Computed values

[r²SCAN] InGaZnO4 quenched into the amorphous state at 3 K ps⁻¹, Ga atom (bonded to 5 O; 3.92 Å from the defect) (the higher in shift of 2 such) at interstitial H (charge -1; as H on metal; nearest metals Ga at 1.7 Å, Zn at 1.9 Å, Ga at 2.4 Å, Ga at 2.6 Å and Ga at 3.2 Å) (remark: not checked against measurements; a learned potential made the glass; usually not the lowest form at this charge; without the cell's charged background, about 0.2 eV higher per unit of positive charge; with the core hole its sign may differ): Ga 1s BE shift (initial state only) vs. mean Ga BE of the defect-free film = 0.18 eV, initial-state ΔBE(Ga 1s) vs. the same atom without the defect = -0.06 eV